Within r²SCAN, Pb2S6Ta3 (space group No. 164) is found to have a majority-minus-minority spin polarisation of the current of 0.0 %, a min. plasma freq. over all directions of 0.71 eV, a highest Drude plasma frequency along any direction of 5.15 eV, a ρ × λ of 19.4 10⁻¹⁶ Ω m², a resistivity–mean free path product along the most favorable axis of 13.2 10⁻¹⁶ Ω m² and a highest ρλ among the transport axes of 348.7 10⁻¹⁶ Ω m². Within HSE06, BeTe4Zn3 (space group No. 121) is found to have a calculated VBM–CBM gap of 2.79 eV. AsAuK2 (space group No. 63) (gap: HSE06, wavelength: 589, thickness: 500) was studied in an independent-particle absorption spectrum (r2SCAN+rVV10, shifted to HSE06's gap), where its calculated offset of the absorption edge above Eg equals 0.51 eV, its RI at 589 nm equals 3.44 and its optical birefringence at 589 nm equals 1.230. Within r2SCAN+rVV10, CaCl4Hg (space group No. 125) is found to have a mass per unit volume of 4.26 g/cc, a ΔE vs. competing phases of 34 meV atom⁻¹ and an energy of cohesion of 3.16 eV per atom. Within r²SCAN, Cd2LuY (space group No. 225) is found to have a formation energy from the elements of -0.36 eV per atom. Within r2SCAN+rVV10, delafossite AgLuO2 is found to have a V/N of 15.4 Å3/atom. Within r²SCAN, defect chalcopyrite Al2HgS4 is found to have a calculated Eg^dir of 2.58 eV. Within r²SCAN, AsLiMgPt (space group No. 216) is found to have a formation energy from the elements of -0.63 eV per atom. Within r2SCAN with independent particles and r2SCAN's gap, where absorption reaches 1 per μm, OTeZr (space group No. 129) (remark: by direct transitions alone, 0.49 eV above the indirect gap) is found to have an E(α = 1 μm⁻¹) of 1.39 eV. Within Boltzmann equation in PET-MAD, on a structure that the potential relaxed and DFT didn't, lambda-tantalum(V) oxide (temperature: 300) is found to have a direction-averaged lattice thermal conductivity at 300 K from the phonon BTE with a machine-learning interatomic potential of 6.91 W/(m·K), a κph at 300 K along the most thermally conductive direction, from the BTE using a machine learning potential (MLP) of 10.84 W/(m·K), a MLIP-BTE phonon thermal conductivity at 300 K, minimised over all directions of 4.68 W/(m·K), a MLIP-based Boltzmann-transport lattice thermal conductivity anisotropy (highest/lowest direction) at 300 K of 2.32, a MLIP-BTE average κ_lat at 300 K with no isotope scattering of 6.91 W/(m·K) and an average phonon linewidth as a percentage of frequency at 300 K from a BTE calculation with a machine learning potential (MLP) of 3.8 %. In experiments on Ta2O5 (phase not stated), the thermal conductivity is 0.12 W/(m K) (cross-plane, 0.5-2.0 um sputtered film on silicon). Within r²SCAN, CaZnBeN2 (space group P3m1) is found to have a V/N of 11.0 Å3/atom. Within HSE06, on the structure from r2SCAN, tetragonal lanthanum oxide chloride is found to have an ion-clamped dielectric constant from the HSE06 hybrid functional of 3.87.